DFT results

## wurtzite beryllium oxide [P63mc, no. 186], B interstitial defect, charge +3
DFT-r2SCAN results
on-site force constant of B along the softest direction: 23.5 eV/Å²
intermediate principal value of the onsite force-constant tensor Φii of the boron atom: 30.4 eV/Å²
B self-force constant along the stiffest principal axis: 34.2 eV/Å²